Simulation summary

We ran rev-vdW-DF2 on Al(acac)(CH3)2 adsorbed on Al/Cu-terminated θ-CuAl2(101) (acac: acetylacetonate) and found that its ΔZPE_ads is -0.01 eV, its net Bader charge of the adsorbate is -1.37 e, its adsorption-induced work function shift Δφ for a surface area of 1.88 nm² per adsorbate is -0.21 eV and its maximum harmonic vibrational wavenumber of the adsorbate is 3053 cm^-1.
When Ir(100) with adsorbed CH$_4$ is calculated with rev-vdW-DF2, the ΔZPE_ads is 0.01 eV, the net Bader charge of the adsorbate is 0.00 e, the adsorption-induced work function shift Δφ for a surface area of 1.19 nm² per adsorbate is -0.13 eV and the maximum harmonic vibrational wavenumber of the adsorbate is 3057 cm^-1.
We ran rev-vdW-DF2 on AlCl3 on Rh(100) and found that its ΔZPE_ads is 0.01 eV, its net Bader charge of the adsorbate is 0.17 e, its adsorption-induced work function shift Δφ for a surface area of 1.16 nm² per adsorbate is 0.34 eV and its maximum harmonic vibrational wavenumber of the adsorbate is 511 cm^-1.